DFT results

r²SCAN gives Au7Sb in C2/m a free-carrier plasma frequency of 5.92 eV, a Fermi velocity vF (rms) of 9.33 ×10⁵ m/s, an interconnect figure of merit ρλ of 13.7 ×10⁻¹⁶ Ω m², a lowest free-carrier plasma energy of 5.75 eV, a largest principal plasma frequency of 6.09 eV and a ρ0λ along the best axis of 13.1 ×10⁻¹⁶ Ω m².

r²SCAN gives Sc5ZrPt6 in Immm a free-carrier plasma frequency of 5.97 eV, a Fermi velocity vF (rms) of 6.14 ×10⁵ m/s, an interconnect figure of merit ρλ of 9.10 ×10⁻¹⁶ Ω m², a lowest free-carrier plasma energy of 5.52 eV, a largest principal plasma frequency of 6.30 eV and a ρ0λ along the best axis of 8.20 ×10⁻¹⁶ Ω m².

r²SCAN predicts that Zn2MgCa2 in Cmmm has a free-carrier plasma frequency of 4.86 eV, a Fermi velocity vF (rms) of 6.18 ×10⁵ m/s, an interconnect figure of merit ρλ of 14.1 ×10⁻¹⁶ Ω m², a lowest free-carrier plasma energy of 3.62 eV, a largest principal plasma frequency of 5.48 eV and a ρ0λ along the best axis of 11.2 ×10⁻¹⁶ Ω m².

r²SCAN gives TaMoFe in P4/nmm a free-carrier plasma frequency of 4.09 eV, a Fermi velocity vF (rms) of 4.17 ×10⁵ m/s, an interconnect figure of merit ρλ of 14.6 ×10⁻¹⁶ Ω m², a lowest free-carrier plasma energy of 2.20 eV, a largest principal plasma frequency of 4.76 eV and a ρ0λ along the best axis of 11.3 ×10⁻¹⁶ Ω m².

r²SCAN predicts that gamma-TiAl in P4/mmm has a free-carrier plasma frequency of 4.24 eV, a Fermi velocity vF (rms) of 3.85 ×10⁵ m/s, an interconnect figure of merit ρλ of 11.1 ×10⁻¹⁶ Ω m², a lowest free-carrier plasma energy of 3.68 eV, a largest principal plasma frequency of 4.50 eV and a ρ0λ along the best axis of 10.2 ×10⁻¹⁶ Ω m².

r²SCAN predicts that VTi2Si2 in P4/mbm has a free-carrier plasma frequency of 2.48 eV, a Fermi velocity vF (rms) of 2.96 ×10⁵ m/s, an interconnect figure of merit ρλ of 24.9 ×10⁻¹⁶ Ω m², a lowest free-carrier plasma energy of 2.46 eV, a largest principal plasma frequency of 2.52 eV and a ρ0λ along the best axis of 23.6 ×10⁻¹⁶ Ω m².

r²SCAN gives CuNbGe in Pnma a free-carrier plasma frequency of 1.79 eV, a Fermi velocity vF (rms) of 4.59 ×10⁵ m/s, an interconnect figure of merit ρλ of 73.6 ×10⁻¹⁶ Ω m², a lowest free-carrier plasma energy of 1.66 eV, a largest principal plasma frequency of 1.97 eV and a ρ0λ along the best axis of 63.3 ×10⁻¹⁶ Ω m².

r²SCAN predicts that Ba2Sr3Ca7 in P2/m has a free-carrier plasma frequency of 1.49 eV, a Fermi velocity vF (rms) of 2.28 ×10⁵ m/s, an interconnect figure of merit ρλ of 57.3 ×10⁻¹⁶ Ω m², a lowest free-carrier plasma energy of 1.15 eV, a largest principal plasma frequency of 1.66 eV and a ρ0λ along the best axis of 45.8 ×10⁻¹⁶ Ω m².

r2SCAN+rVV10 predicts that Sc2SbTe in P63/mmc has a free-carrier plasma frequency of 3.20 eV, a Fermi velocity vF (rms) of 3.97 ×10⁵ m/s, an interconnect figure of merit ρλ of 20.1 ×10⁻¹⁶ Ω m², a lowest free-carrier plasma energy of 2.04 eV, a largest principal plasma frequency of 3.64 eV and a ρ0λ along the best axis of 15.9 ×10⁻¹⁶ Ω m².

r²SCAN gives In3PtBa in P4/nmm a free-carrier plasma frequency of 4.09 eV, a Fermi velocity vF (rms) of 5.84 ×10⁵ m/s, an interconnect figure of merit ρλ of 19.1 ×10⁻¹⁶ Ω m², a lowest free-carrier plasma energy of 2.83 eV, a largest principal plasma frequency of 4.58 eV and a ρ0λ along the best axis of 15.1 ×10⁻¹⁶ Ω m².

r²SCAN gives Ga2Ag2La in I4/mmm a free-carrier plasma frequency of 5.39 eV, a Fermi velocity vF (rms) of 7.02 ×10⁵ m/s, an interconnect figure of merit ρλ of 12.9 ×10⁻¹⁶ Ω m², a lowest free-carrier plasma energy of 4.94 eV, a largest principal plasma frequency of 6.21 eV and a ρ0λ along the best axis of 10.1 ×10⁻¹⁶ Ω m².

r²SCAN gives Al3PdIr2Zr3 in P-62m a free-carrier plasma frequency of 3.64 eV, a Fermi velocity vF (rms) of 4.65 ×10⁵ m/s, an interconnect figure of merit ρλ of 19.0 ×10⁻¹⁶ Ω m², a lowest free-carrier plasma energy of 1.76 eV, a largest principal plasma frequency of 5.79 eV and a ρ0λ along the best axis of 8.04 ×10⁻¹⁶ Ω m².

r2SCAN+rVV10 predicts that Ru2Y3 in I4/mmm has a free-carrier plasma frequency of 4.39 eV, a Fermi velocity vF (rms) of 6.12 ×10⁵ m/s, an interconnect figure of merit ρλ of 16.1 ×10⁻¹⁶ Ω m², a lowest free-carrier plasma energy of 4.08 eV, a largest principal plasma frequency of 4.95 eV and a ρ0λ along the best axis of 13.2 ×10⁻¹⁶ Ω m².

r2SCAN+rVV10 predicts that La3GeSe2 in Immm has a free-carrier plasma frequency of 3.38 eV, a Fermi velocity vF (rms) of 6.18 ×10⁵ m/s, an interconnect figure of merit ρλ of 27.3 ×10⁻¹⁶ Ω m², a lowest free-carrier plasma energy of 3.06 eV, a largest principal plasma frequency of 3.61 eV and a ρ0λ along the best axis of 24.9 ×10⁻¹⁶ Ω m².

r²SCAN gives Fe17Y2C2 in C2/m a free-carrier plasma frequency of 2.07 eV, a Fermi velocity vF (rms) of 2.13 ×10⁵ m/s, an interconnect figure of merit ρλ of 28.9 ×10⁻¹⁶ Ω m², a lowest free-carrier plasma energy of 1.90 eV, a largest principal plasma frequency of 2.22 eV and a ρ0λ along the best axis of 27.2 ×10⁻¹⁶ Ω m².

r²SCAN gives ordered Sr0.5Ca0.5Ag in Amm2 a free-carrier plasma frequency of 4.49 eV, a Fermi velocity vF (rms) of 5.91 ×10⁵ m/s, an interconnect figure of merit ρλ of 16.1 ×10⁻¹⁶ Ω m², a lowest free-carrier plasma energy of 4.02 eV, a largest principal plasma frequency of 5.21 eV and a ρ0λ along the best axis of 12.8 ×10⁻¹⁶ Ω m².

r²SCAN predicts that InAgMg5 in P4/mmm has a free-carrier plasma frequency of 7.11 eV, a Fermi velocity vF (rms) of 11.5 ×10⁵ m/s, an interconnect figure of merit ρλ of 11.6 ×10⁻¹⁶ Ω m², a lowest free-carrier plasma energy of 7.03 eV, a largest principal plasma frequency of 7.15 eV and a ρ0λ along the best axis of 11.3 ×10⁻¹⁶ Ω m².

r²SCAN gives FeCrTi in Amm2 a free-carrier plasma frequency of 2.50 eV, a Fermi velocity vF (rms) of 2.08 ×10⁵ m/s, an interconnect figure of merit ρλ of 18.6 ×10⁻¹⁶ Ω m², a lowest free-carrier plasma energy of 2.14 eV, a largest principal plasma frequency of 2.77 eV and a ρ0λ along the best axis of 15.6 ×10⁻¹⁶ Ω m².

r²SCAN gives AuPd3La2Sb4 in P-4m2 a free-carrier plasma frequency of 3.37 eV, a Fermi velocity vF (rms) of 5.50 ×10⁵ m/s, an interconnect figure of merit ρλ of 25.8 ×10⁻¹⁶ Ω m², a lowest free-carrier plasma energy of 2.95 eV, a largest principal plasma frequency of 3.56 eV and a ρ0λ along the best axis of 23.1 ×10⁻¹⁶ Ω m².

r²SCAN gives Sc3Pt2Au3 in P-62m a free-carrier plasma frequency of 3.81 eV, a Fermi velocity vF (rms) of 3.53 ×10⁵ m/s, an interconnect figure of merit ρλ of 15.0 ×10⁻¹⁶ Ω m², a lowest free-carrier plasma energy of 3.33 eV, a largest principal plasma frequency of 4.64 eV and a ρ0λ along the best axis of 12.6 ×10⁻¹⁶ Ω m².

r2SCAN+rVV10 gives Ni2MgCa3 in C2/m a free-carrier plasma frequency of 2.95 eV, a Fermi velocity vF (rms) of 3.83 ×10⁵ m/s, an interconnect figure of merit ρλ of 23.9 ×10⁻¹⁶ Ω m², a lowest free-carrier plasma energy of 2.65 eV, a largest principal plasma frequency of 3.32 eV and a ρ0λ along the best axis of 22.0 ×10⁻¹⁶ Ω m².

r²SCAN predicts that Al3Ti2Hf4C3 in C2/c has a free-carrier plasma frequency of 3.66 eV, a Fermi velocity vF (rms) of 5.15 ×10⁵ m/s, an interconnect figure of merit ρλ of 20.0 ×10⁻¹⁶ Ω m², a lowest free-carrier plasma energy of 1.78 eV, a largest principal plasma frequency of 4.34 eV and a ρ0λ along the best axis of 14.7 ×10⁻¹⁶ Ω m².

r²SCAN gives SnGaRu2La2 in Cm a free-carrier plasma frequency of 3.15 eV, a Fermi velocity vF (rms) of 3.55 ×10⁵ m/s, an interconnect figure of merit ρλ of 18.8 ×10⁻¹⁶ Ω m², a lowest free-carrier plasma energy of 2.63 eV, a largest principal plasma frequency of 3.69 eV and a ρ0λ along the best axis of 15.0 ×10⁻¹⁶ Ω m².

r²SCAN predicts that Rh3Li2B2 in Pbam has a free-carrier plasma frequency of 3.85 eV, a Fermi velocity vF (rms) of 6.20 ×10⁵ m/s, an interconnect figure of merit ρλ of 22.6 ×10⁻¹⁶ Ω m², a lowest free-carrier plasma energy of 3.54 eV, a largest principal plasma frequency of 4.29 eV and a ρ0λ along the best axis of 18.4 ×10⁻¹⁶ Ω m².